We ran r2SCAN+rVV10 on La4ZnSe3 (space group I4/mmm) and found that its V/N is 28.6 Å3/atom.

When Nd2Ni12Ge8H (space group P3m1) (no spin) is calculated with DFT-r2SCAN, the V/N is 13.3 Å3/atom.

We ran DFT-HSE06 on K2Zn3SiP4 (space group Ibam) and found that its V/N is 22.1 Å3/atom.

When NbIr2 (space group I41/amd) is calculated with DFT-r2SCAN, the V/N is 15.2 Å3/atom.